Computed values

Crystal & Space group & Theory & Result & measured \\
\hline
orthorhombic BaSiH₂ & Pnma & HSE06 & calculated smallest direct gap 0.47 eV & - \\
monoclinic P₂O₃ & P2₁/m & GGA-PBE & density 1.71 g/cm³; ΔE vs. competing phases 99 meV atom⁻¹; cohesive energy per atom 4.79 eV/atom & P2O3 (monoclinic, P21/m): density = 2.135 g/cm³ \\